DFT results

PBEsol predicts that Hf₃ZrTi₂N₄ (Cm) has a reflectance (589 nm) of 51.05 %, an index of refraction at 589 nm of 2.761, an imaginary refractive index (589 nm) of 2.901, an index of refraction at 193 nm of 2.002 and an imaginary refractive index (193 nm) of 1.664. rev-vdW-DF2 predicts that a neutral Sb-on-Te antisite (3-fold site) in BiSb2Te4 (R-3m) (28-atom cell) (remark: doubtful) has a density of states within about 0.4 eV of the Fermi energy of 0.404 states/eV per atom. PBEsol gives a (110)-oriented surface of MoPt₂Cu (P4/mmm) (3.9 Å slab) (remark: doubtful) a density of states within about 0.2 eV of the Fermi energy of 1.046 states/eV per atom. r2SCAN predicts that Nb₄AlGeC₂ (P6̄m2) has an enthalpy of formation of -0.61 eV/atom.